DFT results

Crystal & System & Functional & Remark & Ni-Si bond length (min) [Å] & Longest Ni–Si bond length [Å] & d$_{min}$(Ni_surf–C_ads) [Å] & Ni-C bond length to adsorbate (max) [Å] \\
\hline
bare (010) surface of NiSi (space group Pnma, b < a and b < c) & surface Ni atom (bonded to 4 Si, and to 2 C of the adsorbate; 0.3 Å above the adsorbate-free surface's top heavy atom) beside intact adsorbed thiophene, adsorption density 0.89 nm⁻² & r2SCAN+rVV10 & the thin slab distorts; the surface is metastable, as it has a lower form & 2.28 & 2.36 & 2.10 & 2.11 \\